According to DFT-r2SCAN, Ta4GaInC2 in P-6m2 (on the lattice of Ta4GaAlC2) has a mean distance to the nearest neighbour of 2.331 Å and a mean distance from the In site to its 12 nearest neighbours of 3.022 Å.
According to DFT-r2SCAN, V5Al in Cmmm (on the lattice of Nb5Al) has a mean distance to the nearest neighbour of 2.742 Å and a mean distance from the V site to its first shell of neighbours of 2.993 Å.
According to DFT-r2SCAN, MoN2 in P-6m2 (+2.25% biaxial strain in the (0001) plane, other dimensions held) has a mean distance to the nearest neighbour of 1.644 Å, a shortest distance from N to its first shell of neighbours of 1.407 Å and a longest distance from N to its first shell of neighbours of 1.407 Å.
At the DFT-PBEsol level, rhombohedral AlGa in R-3m (in the unit cell of MgGa) shows a mean distance to the nearest neighbour of 2.887 Å and a mean distance from the Al site to its 12 nearest neighbours of 3.000 Å.
According to DFT-r2SCAN, tetragonal Ba4SbAs in P4/mmm (in the unit cell of Sr4SbAs) has a mean distance to the nearest neighbour of 3.252 Å and a mean distance from the Ba site to its 10 nearest neighbours of 3.610 Å.
According to HSE06+D3, 3R-molybdenum(IV) sulfide in R3m ([1-100], [0001] shear strain component = +3.6%) has a mean distance to the nearest neighbour of 2.379 Å, a shortest distance from S to its first shell of neighbours of 2.379 Å and a longest distance from S to its first shell of neighbours of 2.383 Å.
At the HSE06+D3 level, α-CF4 in C2/c shows a mean distance to the nearest neighbour of 1.326 Å, a β of the conventional cell of 119.4 °, a shortest distance from F to its first shell of neighbours of 1.325 Å and a longest distance from F to its first shell of neighbours of 1.326 Å.
According to DFT-r2SCAN, Hg2SnPbAs4 in I-42m (on the lattice of Hg2SnGeAs4) has a mean distance to the nearest neighbour of 2.585 Å and a mean distance from the Pb site to its 4 nearest neighbours of 2.675 Å.